Computed values

| formula | case | method | remark | result |
|---|---|---|---|---|
| the gas-phase reaction Co(acac)2 + H2 → CoH(acac) + Hacac | acac: acetylacetonato | r2SCAN-D4//PBE0-D3(BJ) | not checked against measurements; the saddle lies below the separated products; oxidative addition wasn't searched | Δ‡H (one step, 298 K, from separated reactants) 114.5 kJ mol⁻¹ |
| bare Mo(110) | (tert-butylimido)tris(dimethylamido)tantalum adsorbed, 1.12 nm² cell, gas at 10 Pa | transition-state theory on r2SCAN+rVV10 | - | log10 θeq of the intact molecule at 250 °C, neglecting reactions 0.0 |
| low-cristobalite SiO2(101) covered with NH2 at an areal density of 4.9 nm⁻² | surface Si atom (bonded to 4 O; 3.0 Å below the surface's top heavy atom; one of 4 alike) | HSE06 ΔSCF on r2SCAN+rVV10 geometries | its lab check passed, but had no case like this; one of several forms of this termination; the surface is metastable, as it has a lower form | vacuum-referenced Si 2p3/2 core-level binding energy calibrated against one experimental peak 106.99 eV |
| amorphous Ga-Zn-O with Ga:Zn = 2:1 | O atom (bonded to 2 Ga and 1 Zn; 2.50 Å from the defect) at an O vacancy holding one H (charge +1; as H on metal; the missing O was bonded to 3 Ga; nearest metals Ga at 1.8 Å, Ga at 2.0 Å, Ga at 2.3 Å, Zn at 3.2 Å and Ga at 3.3 Å) | r²SCAN | not checked against measurements; a learned potential made the glass; without the cell's charged background, about 0.2 eV higher per unit of positive charge; with the core hole its sign may differ | O 1s BE shift (initial state only) vs. mean O BE of the defect-free film 0.04 eV; defect-induced initial-state shift in the O 1s binding energy of the same atom -0.04 eV |
| gaseous W(OMe)4 | name: tetramethoxotungsten | ωB97X-D3(BJ) | - | Hirshfeld charge q(W) 0.49 e; algebraically smallest sum of Hirshfeld atomic charges over one CH₃O ligand -0.14 e; max q_Hirshfeld(OMe ligand) -0.11 e |
| interface model of orthorhombic HfO2(100) on a-SiO2 | mean line of the regular Si atoms inside the amorphous SiO2 in a stack | PBEsol ΔSCF on HSE06 geometries | one small model of the interface | core-level Si 2p binding energy (from the valence band maximum of orthorhombic HfO2, calibrated to one measured line) 100.92 eV |
| bond-breaking step that turns adsorbed NHCHCHNH into adsorbed NHCHCHN plus hydrogen adatom on Al/Ni-terminated NiAl(110) | - | r2SCAN+rVV10//rev-vdW-DF2 | not checked against measurements | ΔrE for separately adsorbed species -0.30 eV |
| unsupported (001) nanosheet comprising 6 cationic layers of orthorhombic Pca21-HfO2 | polar direction [001], HF taken up on top and bottom (1 each per 26 Å² cell), faces identified by the polarization of the freshly cut slab | r2SCAN on r2SCAN+rVV10 geometries | not checked against measurements; the film left that phase as it relaxed, and what it became depends on the search; rough, as the bare film leaves this phase | ΔE_ads per HF vs. the bare slab (exothermic if negative) -2.161 eV |
| rutile-type TiO2 with 2 substitutional Al on the Ti sublattice and 1 vacancy on the O sublattice per 16-formula-unit cell | most energetically favorable configuration examined, (001) film with 0% biaxial misfit strain, symmetry Cm, ideal rutile parent-cell axes a ≤ b, constant-strain monodomain response at 0 K | PBEsol | the same calculation in r2SCAN+rVV10 missed its lab check; functionals disagree over twofold along one direction; functionals disagree on whether it's polar; the cell is polar, so this may be a frozen ferroelectric's response; undoped rutile TiO2 comes out much too soft | minimum principal static relative permittivity 71.2; principal static dielectric constant ε2 (ε1 ≤ ε2 ≤ ε3) 152; largest eigenvalue of the static dielectric tensor 284 |
| the gas-phase reaction Si(OCH3)3(CH2CH2CH3) + Si(NH2)4 → Si(NH2)(OCH3)2(CH2CH2CH3) + Si(NH2)3(OCH3) | second reactant: a molecular model of an amino group; surface modeled: silicon nitride | transition-state theory with Eckart tunneling on ωB97M-V//ωB97X-D3(BJ) | not checked against measurements; a lower saddle may exist | log10 rate constant (cm3 molecule-1 s-1, 100 °C, high-P limit) -28.0; log10 rate constant (cm3 molecule-1 s-1, 200 °C, high-P limit) -25.8; log10 rate constant (cm3 molecule-1 s-1, 300 °C, high-P limit) -24.3; log10 rate constant (cm3 molecule-1 s-1, 400 °C, high-P limit) -23.3 |
| BCl2/Ni(111) | - | r2SCAN+rVV10//rev-vdW-DF2 | the same calculation in rev-vdW-DF2 missed its lab check | E_f [HCl(g)/BH3(g)/H2(g) reference] -3.05 eV |
| gaseous In(CF3)2 | name: bis(trifluoromethyl)indium | r2SCAN-D4//ωB97X-D3(BJ) | not checked against measurements | vertical ionization potential 8.55 eV; adiabatic IE 7.56 eV; electron affinity at the fixed neutral geometry 2.08 eV; adiabatic electron affinity (AEA) 2.76 eV; negative-ion vertical detachment energy 3.16 eV |